{"formula": "Ru(0001) (clean surface)", "case": "reaction Hf(NMe2)4 → C8H23HfN4* + H* (by C-H scission; Hf(NMe2)4 = tetrakis(dimethylamido)hafnium) at a full inhibitor layer of methanethiol (bound by MeSH → CH3S* + ½ H2; 6.3 per nm²), less one molecule per cell,, 1.57 nm² cell", "xc": "r2SCAN+rVV10", "remark": "the inhibitors move aside, over an unknown barrier", "interatomic distance between the reacting carbon and hydrogen atoms at the transition state [angstrom]": 1.61, "interatomic distance between the reacting hydrogen and ruthenium atoms at the transition state [angstrom]": 1.69, "interatomic distance between the reacting carbon and ruthenium atoms at the transition state [angstrom]": 2.46}
{"formula": "Mo(110) (clean surface)", "case": "reaction MoCp2H2 → C10H11Mo* + H* (by C-H scission; MoCp2H2 = bis(cyclopentadienyl)dihydridomolybdenum) at a full inhibitor layer of (dimethylamino)trimethylsilane (bound by SiMe3(NMe2) → SiC5H14N* + ½ H2; 2.0 per nm²), 1.54 nm² cell", "xc": "r2SCAN+rVV10", "remark": "the inhibitors move aside, over an unknown barrier", "interatomic distance between the reacting carbon and hydrogen atoms at the transition state [angstrom]": 1.49, "interatomic distance between the reacting hydrogen and molybdenum atoms at the transition state [angstrom]": 2.06, "interatomic distance between the reacting carbon and molybdenum atoms at the transition state [angstrom]": 2.41}
{"formula": "W(110) (clean surface)", "case": "reaction Hf(NMe2)4 → C8H23HfN4* + H* (by C-H scission; Hf(NMe2)4 = tetrakis(dimethylamido)hafnium) at a full inhibitor layer of benzenethiol (bound by PhSH → C6H5* + S* + ½ H2; 2.0 per nm²), 1.48 nm² cell", "xc": "r2SCAN+rVV10", "remark": "an unconfirmed saddle", "interatomic distance between the reacting carbon and hydrogen atoms at the transition state [angstrom]": 1.51, "interatomic distance between the reacting hydrogen and tungsten atoms at the transition state [angstrom]": 2.15, "interatomic distance between the reacting carbon and tungsten atoms at the transition state [angstrom]": 3.15}
{"formula": "Cu(111) (clean surface)", "case": "reaction Ru(EtCp)2 → C14H17Ru* + H* (by C-H scission; Ru(EtCp)2 = bis(ethylcyclopentadienyl)ruthenium) at a full inhibitor layer of acetylacetone (enol) (bound by Hacac → C5H7O2* + ½ H2; 2.7 per nm²), less one molecule per cell,, 1.48 nm² cell", "xc": "r2SCAN+rVV10", "remark": "the inhibitors move aside, over an unknown barrier", "interatomic distance between the reacting carbon and hydrogen atoms at the transition state [angstrom]": 1.69, "interatomic distance between the reacting hydrogen and copper atoms at the transition state [angstrom]": 1.65, "interatomic distance between the reacting carbon and copper atoms at the transition state [angstrom]": 2.06}
{"formula": "bare TiN(100)", "case": "reaction Mo(cht)(CO)3 → C10H7MoO3* + H* (by C-H scission, on the surface's metal atoms; Mo(cht)(CO)3 = tricarbonyl(cycloheptatriene)molybdenum) at a full inhibitor layer of acetic acid (bound by AcOH → C2H3O2* + ½ H2; 5.6 per nm²), less one molecule per cell,, 1.78 nm² cell", "xc": "r2SCAN+rVV10", "interatomic distance between the reacting carbon and hydrogen atoms at the transition state [angstrom]": 1.75, "interatomic distance between the reacting hydrogen and titanium atoms at the transition state [angstrom]": 1.73, "interatomic distance between the reacting carbon and titanium atoms at the transition state [angstrom]": 2.32}
{"formula": "Co(0001) (clean surface)", "case": "reaction Hf(NMe2)4 → C8H23HfN4* + H* (by C-H scission; Hf(NMe2)4 = tetrakis(dimethylamido)hafnium) at a full inhibitor layer of 3-hexyne (bound by hexyne → C6H9* + ½ H2; 3.4 per nm²), 1.47 nm² cell", "xc": "r2SCAN+rVV10", "interatomic distance between the reacting carbon and hydrogen atoms at the transition state [angstrom]": 1.81, "interatomic distance between the reacting hydrogen and cobalt atoms at the transition state [angstrom]": 1.78, "interatomic distance between the reacting carbon and cobalt atoms at the transition state [angstrom]": 3.04}